PBEsol on HSE06 geometries run on monoclinic gallium oxide, defect pair of a Ti dopant on a Ga site and an Al dopant on a Ga site, charge 0, spin 1/2, on the Ga site with 6 O at a mean 2.00 Å and the Ga site with 6 O at a mean 2.00 Å, about C1 symmetry, nucleus: Ga with 4 O at 1.83 to 1.87 Å, 3.29 Å from the atom with the most spin (remark: rough, as it's sensitive to the k-mesh; the isotropic part lacks core polarization) finished: Fermi contact term for ⁶⁹Ga = 22.4 MHz, dipolar hyperfine coupling T(⁶⁹Ga) (A∥ = A_iso + 2T) = 1.21 MHz
HSE run on wurtzite GaN [P63mc], B on Ga's site next to Mn on Ga's site, charge 0, spin 2, about C1 symmetry, nucleus: Ga with 4 N at 1.95 to 1.96 Å, 3.18 Å from the atom with the most spin (remark: the isotropic part lacks core polarization) finished: Fermi contact term for ⁶⁹Ga = 12.9 MHz, dipolar hyperfine coupling T(⁶⁹Ga) (A∥ = A_iso + 2T) = 0.72 MHz
HSE run on zincblende gallium arsenide, defect pair of the As vacancy and a Sn dopant on a Ga site, charge +1, spin 1/2, about Cs symmetry, nucleus: Ga with 3 As at 2.48 to 2.50 Å, with the most spin (remark: this charge is never the stable one; the isotropic part lacks core polarization) finished: Fermi contact term for ⁶⁹Ga = 2019 MHz, dipolar hyperfine coupling T(⁶⁹Ga) (A∥ = A_iso + 2T) = 66.1 MHz
r2SCAN on HSE06 geometries run on cubic gallium phosphide, defect pair of an O dopant on a P site and a Cd dopant on a Ga site, charge -1, spin 1/2, about C3v symmetry, nucleus: Ga with 4 P at 2.36 to 2.37 Å, 7.9 Å from the atom with the most spin, mean of 6 alike (remark: this charge is never the stable one; probably depends on the cell's size; rough, as it's sensitive to the k-mesh; the isotropic part lacks core polarization; in a test radical the isotropic part was over 25% off the all-electron value) finished: Fermi contact term for ⁶⁹Ga = 46.6 MHz, dipolar hyperfine coupling T(⁶⁹Ga) (A∥ = A_iso + 2T) = 1.02 MHz
PBEsol on HSE06 geometries run on α-alumina [R-3c, rhombohedral], defect pair of an Y dopant on an Al site and a Ga dopant on an Al site, charge -1, spin 1/2, about C1 symmetry, nucleus: Ga with 4 O at 1.88 to 2.23 Å, part of the defect and with the most spin (remark: this charge is never the stable one; the isotropic part lacks core polarization) finished: Fermi contact term for ⁶⁹Ga = 6547 MHz, dipolar hyperfine coupling T(⁶⁹Ga) (A∥ = A_iso + 2T) = 28.2 MHz